Simulation summary

[r²SCAN ΔSCF] indium gallium zinc oxide (InGaZnO₄) (P2/m), zinc–vacancy complex (Zn_Ga–V_O), Ga and Zn ordered in rows, charge +1, on the O site with 2 Ga at 1.88 to 2.15 Å and 2 Zn at 1.97 Å, atom: O with 1 Zn at 1.94 Å and 3 In at 2.19 to 2.22 Å, 1.9 Å from the defect (remark: such values missed their lab check): core-level O 1s binding-energy shift (relative to the same site in the perfect crystal) = 0.20 eV, core-level O 1s binding-energy shift (relative to the mean over O's sites in the perfect crystal) = 0.09 eV, initial-state part of the O 1s shift (relative to the same site in the perfect crystal) = 0.29 eV, final-state (screening) part of the O 1s shift (relative to the same site in the perfect crystal) = -0.09 eV
[PBE0-D3(BJ)//ωB97X-D3(BJ)] gaseous RuF2(OH)⁻, quintet, anion of: difluoro(hydroxo)ruthenium (remark: the singlet is spin-contaminated, so the true gap may differ much; a ground state's spin is unsure): electronic energy of the singlet relative to the quintet = 0.57 eV
[DFT (LDA)] rutile-phase TiO₂ with 2 substitutional Ce on the Ti sublattice per 8-formula-unit supercell, one quasi-random cell, stress-free, space group P1, the ideal rutile cell's axes a ≤ b, single domain at 0 K and fixed strain (remark: the same calculation in r2SCAN+rVV10 missed its lab check; the rutile cell is partly reconstructed; the cell is polar, so this may be a frozen ferroelectric's response; undoped rutile TiO2 comes out much too soft): lowest principal static permittivity = 53.5, middle principal static permittivity = 59.8, highest principal static permittivity = 70.0
[r²SCAN-D4//ωB97X-D3(BJ)] electron-attachment-induced fragmentation of vapor-phase RuH₂Cl into RuHCl⁻ and neutral H (remark: not checked against measurements; a species has a lower, rearranged form): thermochemical threshold energy at 0 K = 0.49 eV
[ωB97M-V//ωB97X-D3(BJ)] the gas-phase dissociation MoI4⁺ → MoI3 + I⁺ (remark: not checked against measurements; includes a large, rough spin-orbit shift; unsure, as CCSD(T) disagrees): dissociation energy at 0 K = 4.13 eV
[HSE06-D3(BJ)//r²SCAN+rVV10] hydroxylated α-cristobalite SiO₂(101) with 4.9 single silanols per nm², reaction O-Hf(C5H5)(NMe2)2* + NH2 → O-Hf(C5H5)(NMe2)(NMeCH2)* + NH3 (hydrogen abstraction by a radical; following O-H* + HfCp(NMe2)3 → O-Hf(C5H5)(NMe2)2* + HNMe2; the grafted Hf is bonded to one O of the surface), in-plane supercell area 1.63 nm² (remark: not checked against measurements): adsorption energy before reaction (negative if bound) = -0.16 eV, reaction energy (from the separated reactants to the separated products) = -0.78 eV, reaction energy (from the separated reactants to the separated products, at the best site found) = -0.83 eV, reaction energy (from the separated reactants to the adsorbed products, before desorption) = -1.03 eV, desorption energy of the gaseous product = 0.25 eV
[B2GP-PLYP-D3(BJ)//ωB97X-D3(BJ)] appearance of I⁺ from gaseous InClI under electron impact (co-products: InCl + 2 e⁻) (remark: not checked against measurements): thermochemical threshold energy at 0 K = 11.11 eV
[r²SCAN+rVV10 on rescaled PBEsol geometries] Ru (P6₃/mmc), ledge along [0001] on the (101̄0)-oriented surface, monolayer-high step on the unreconstructed (21̄1̄0) vicinal surface, 4.0 Å wide terraces with closely spaced top two planes, PBEsol minimum-energy edge termination with 7-fold coordinated Ru as its least coordinated atom (remark: run without spin, though a magnetic state lies lower; such dipoles came out smaller than the few measured ones): step dipole moment per period (positive if it lowers the work function) = 0.198 D
[binary-encounter-Bethe (BEB) theory on Hartree-Fock orbitals with an ωB97M-V threshold] gaseous IrO, name: iridium monoxide (remark: not checked against measurements; Hartree-Fock's electronic state may differ from DFT's; a ground state's spin is unsure): peak total electron-impact ionization cross section = 7.27 Å², electron energy at the peak of the ionization cross section = 79 eV
[HSE06 at r²SCAN's lattice] diamond cubic Si (Fd-3m), O on Si's site, charge 0, C2v symmetry: mean distance from O to 2 Si neighbours (for the defect's O, 64-site cell, one k-point) = 1.692 Å
[HSE06 ΔSCF on r²SCAN geometries] amorphous In-Zn mixed oxide with a molar In-to-Zn ratio of 2:1, O atom (neighbours Zn at 1.94 Å (which has 4 O), Zn at 2.05 Å (4 O), In at 2.16 Å (6 O), In at 2.33 Å (6 O)), melt-quench model no. 1, without defects (remark: not checked against measurements; a learned potential made the glass): core-level O 1s binding-energy shift (relative to its element's mean in the defect-free film) = 0.16 eV
[RPBE on rescaled r²SCAN geometries] cobalt silicide (CoSi₂) (Fm3̄m), freestanding (111) thin film (t = 1.84 nm), slab of 18 atomic layers cleaved to leave Si 0.77 Å above the underlying Co plane on each face, upper face carrying an ordered array of 8.2 N adatoms per nm² (remark: not checked against measurements): adsorption energy per N atom (against ½ N2, negative if bound, without zero-point energy) = 1.48 eV
[DFT (r2SCAN)] amorphous HfO2 and amorphous SiO2 between TiN(001) electrodes with 1.7 more O per nm², Ti atom (bonded to 1 O at 2.05 Å and 5 N at 2.06 to 2.15 Å; in the electrode's outer plane against the amorphous HfO2) in a stack (remark: one small model of the interface): Bader charge of Ti (ground state) = 1.94 e
[one-shot HSE06 on r²SCAN+rVV10 orbitals and geometries] free-standing ZrO₂ slab (parent phase: monoclinic P21/c, orientation: (011), cation layers: 8), 1 × (O → 2 Cl) per face per cell, cell area 38 Å² (remark: not checked against measurements; the k-mesh can miss a band edge): electron affinity (from the bulk band edge, mean of both faces) = 4.16 eV
[binary-encounter-Bethe (BEB) theory on Hartree-Fock orbitals with an ωB97M-V threshold] gaseous Ta(OEt)3, name: triethoxotantalum (remark: not checked against measurements; Hartree-Fock's electronic state may differ from DFT's): electron-impact ionization rate coefficient (Maxwellian electrons, kT = 2 eV) = 2.7e-15 m³/s, electron-impact ionization rate coefficient (Maxwellian electrons, kT = 3 eV) = 1.1e-14 m³/s, electron-impact ionization rate coefficient (Maxwellian electrons, kT = 5 eV) = 4.5e-14 m³/s, electron-impact ionization rate coefficient (Maxwellian electrons, kT = 10 eV) = 1.9e-13 m³/s
[r²SCAN+rVV10] wurtzite-structure AlN with an overall cation-site Y fraction of 16.7% and the dopants placed only in every other basal plane, Al₄₀Y₈N₄₈ periodic cell, no epitaxial constraint, relaxed lattice: mean Born effective charge of Al (perpendicular to c) = 2.59 e, mean Born effective charge of Al (along c) = 2.68 e, mean Born effective charge of Y (perpendicular to c) = 3.22 e, mean Born effective charge of Y (along c) = 3.20 e, mean Born effective charge of N (perpendicular to c) = -2.69 e, mean Born effective charge of N (along c) = -2.77 e